DFT results

Q: What does r2SCAN+rVV10 with HSE06 band edges give for antisite Sn on the Mg sublattice (SnMg) in Cu$_{2}$MgSnTe$_{4}$ (space group No. 121) (remark: further charges may be stable)?
A: The number of unpaired electrons (q = +2) is 0.00, the number of unpaired electrons (q = +1) is 1 and the number of unpaired electrons (q = 0) is 0.00.

Task: estimate the r2SCAN with HSE06 band edges result for a F dopant on an O site (FO) in β-magnesium molybdate (8j, frac. coords. 0.14 0.36 0.61).
Answer: number of unpaired electrons (q = +1) 0.00 and number of unpaired electrons (q = 0) 1

Task: estimate the r2SCAN+rVV10 with HSE06 band edges result for Cr on Sn's site in MgSnAsP (space group I212121).
Answer: number of unpaired electrons (q = +1) 1, number of unpaired electrons (q = 0) 2 and number of unpaired electrons (q = -1) 3

Task: estimate the r2SCAN+rVV10 with HSE06 band edges result for N on Se's site in LiMg2InSe4 (space group Pmn21) (site 2a at 0 0.83 0.12).
Answer: number of unpaired electrons (q = +3) 0.00, number of unpaired electrons (q = +1) 0.00, number of unpaired electrons (q = 0) 1 and number of unpaired electrons (q = -1) 0.00

Task: estimate the r2SCAN with HSE06 band edges result for a Rh-site vacancy (VRh) in Sr$_{2}$RhSbO$_{6}$ (space group No. 14) (remark: further charges may be stable).
Answer: number of unpaired electrons (q = -2) 1 and number of unpaired electrons (q = -3) 0.00

Task: estimate the r2SCAN with HSE06 band edges result for interstitial O in Bi14O16(SeO4)5 (space group C2) (remark: further charges may be stable).
Answer: number of unpaired electrons (q = +1) 1, number of unpaired electrons (q = 0) 0.00 and number of unpaired electrons (q = -2) 0.00

Q: What does r2SCAN with HSE06 band edges give for a Ge-site vacancy (VGe) in Be$_{2}$GeSiP$_{4}$ (space group No. 82) (remark: further charges may be stable)?
A: The number of unpaired electrons (q = +2) is 0.00, the number of unpaired electrons (q = +1) is 1 and the number of unpaired electrons (q = 0) is 0.00.

Task: estimate the r2SCAN+rVV10 with HSE06 band edges result for a Br dopant on a S site (BrS) in NbS$_{4}$ (space group No. 15) (on the 8f position with (x, y, z) = (0.01, 0.15, 0.02)) (remark: further charges may be stable).
Answer: number of unpaired electrons (q = 0) 1 and number of unpaired electrons (q = -1) 0.00